DFT results

Calculations on AsCuZn (space group P6_3mc) with PET-MAD-S 1.6 (machine-learned potential) yield a lowest q = 0 optical phonon frequency ν_opt (minus sign if imaginary) of 30.05 cm⁻¹. With r²SCAN, we obtain for Al5BiP3Sb (space group R3m) a lowest q = 0 optical phonon frequency ν_opt (minus sign if imaginary) of 36.04 cm⁻¹. With GGA-PBEsol, we obtain for Al3CoTi2 (space group R-3m) (P = 2 GPa) a lowest q = 0 optical phonon frequency ν_opt (minus sign if imaginary) of 107.5 cm⁻¹. Calculations on CrV3 (space group P4/mmm) with r²SCAN yield a lowest q = 0 optical phonon frequency ν_opt (minus sign if imaginary) of 141.7 cm⁻¹. Calculations on Si2Sn (space group I-4m2) (P = 2 GPa) with r²SCAN yield a lowest q = 0 optical phonon frequency ν_opt (minus sign if imaginary) of 67.82 cm⁻¹, an average lattice thermal conductivity at 300 K of 50.94 W/m-K, a basal-plane (⊥ c) lattice thermal conductivity at T = 300 K of 56.43 W/m-K and an average lattice thermal conductivity of the isotopically pure crystal at 300 K of 57.13 W/m-K. With PET-OMAD-S+D3(BJ) (machine-learned potential), we obtain for YSc2InN4 (space group P4mm) a lowest q = 0 optical phonon frequency ν_opt (minus sign if imaginary) of 111.4 cm⁻¹. With GGA-PBEsol, we obtain for C4Si3Ti (space group Amm2) (-1% equibiaxial strain in (001)) a lowest q = 0 optical phonon frequency ν_opt (minus sign if imaginary) of 178.8 cm⁻¹, an average lattice thermal conductivity at 300 K of 124.5 W/m-K and an average lattice thermal conductivity of the isotopically pure crystal at 300 K of 138.2 W/m-K. With r²SCAN, we obtain for IrGaGe (space group F-43m) (on the lattice of CoGaGe) a lowest q = 0 optical phonon frequency ν_opt (minus sign if imaginary) of 236.1 cm⁻¹. Calculations on Bi2F8Mg (space group C2/m) with HSE yield a lowest q = 0 optical phonon frequency ν_opt (minus sign if imaginary) of 85.34 cm⁻¹. With GGA-PBEsol, we obtain for AuCu6Ge (space group P-6m2) a lowest q = 0 optical phonon frequency ν_opt (minus sign if imaginary) of 88.65 cm⁻¹, a basal-plane resistivity due to electron-phonon scattering at 300 K of 11.65 micro-ohm cm, a phonon contribution to the c-axis resistivity at 300 K of 7.165 micro-ohm cm, an electron-phonon coupling constant λ of 0.320 and an electron mean free path λ (300 K) of 12.43 nm. Calculations on F6SbSc (space group R-3) with WC yield a lowest q = 0 optical phonon frequency ν_opt (minus sign if imaginary) of 91.47 cm⁻¹. Calculations on AgInGa (space group Ima2) with GGA-PBEsol yield a lowest q = 0 optical phonon frequency ν_opt (minus sign if imaginary) of 41.87 cm⁻¹, an electron-phonon coupling constant λ of 0.884 and an electron mean free path λ (300 K) of 6.357 nm. With HSE, we obtain for Ag2GaInSe2Te2 (space group C2) (+3% equibiaxial strain in (001)) a lowest q = 0 optical phonon frequency ν_opt (minus sign if imaginary) of 20.01 cm⁻¹. With r²SCAN, we obtain for orthorhombic GaLaO3 (space group Pnma) ([001]–[010] shear strain: +1.5%) a lowest q = 0 optical phonon frequency ν_opt (minus sign if imaginary) of 65.40 cm⁻¹. With PET-OMAD-S (machine-learned potential), we obtain for ordered In0.75Ga0.25 (space group Pm-3m) a lowest q = 0 optical phonon frequency ν_opt (minus sign if imaginary) of 49.57 cm⁻¹. With GGA-PBEsol, we obtain for Al2MoTi3 (space group P-3m1) a lowest q = 0 optical phonon frequency ν_opt (minus sign if imaginary) of 141.0 cm⁻¹.